First-principles data

HSE06, with a core hole and no reference gives wolframite-type ScTaO4 in P2/c (element: O) a mean O 1s BE (HSE06 with a core hole) of 526.32 eV.